Simulation summary

1. Ba2Pt8P (Amm2): r²SCAN C_abs/V of a small sphere in water (400–700 nm) 15 μm²/μm³, C_abs/V of a small sphere in water (700–1350 nm) 4.8 μm²/μm³
2. Zr3Pd4 (No. 148): r²SCAN C_abs/V of a small sphere in water (400–700 nm) 15 μm²/μm³, C_abs/V of a small sphere in water (700–1350 nm) 5.6 μm²/μm³
3. AgAu6Sn (No. 38): r²SCAN C_abs/V of a small sphere in water (400–700 nm) 25 μm²/μm³, C_abs/V of a small sphere in water (700–1350 nm) 2.2 μm²/μm³
4. Hf6PtIn2 (No. 189): r²SCAN C_abs/V of a small sphere in water (400–700 nm) 15 μm²/μm³, C_abs/V of a small sphere in water (700–1350 nm) 5.8 μm²/μm³